Simulation summary

HSE predicts that Ca3GeO5 (P-43m) has a lowest optical phonon at the zone centre (negative if imaginary) of 147.9 cm⁻¹.